DFT results

## RhSbS (Pca21)
r²SCAN results
average vibrational frequency of the rhodium atoms: 187 cm⁻¹
average vibrational frequency of the antimony atoms: 163 cm⁻¹
average vibrational frequency of the sulfur atoms: 292 cm⁻¹